| Compound | System | Functional | Remark | log10 of the W(110)/SiO2 uptake rate ratio at 150 °C |
|---|---|---|---|---|
| bare W(110) versus amorphous SiO2 with 4.1 OH per nm² | initial uptake of HfI4 after the inhibitor acetylacetone (enol) (100 Pa; a full layer wherever it stays), precursor at 10 Pa | transition-state theory on r2SCAN+rVV10 (no better than guessing on published processes) | this method missed its lab check on sticking probabilities; first steps on ideal surfaces, not a film's selectivity; one patch of a glass that a learned potential made; the reference surface relaxed to a lower form; the slab has a lower form; this approach missed its lab check on selectivity | -17.8 |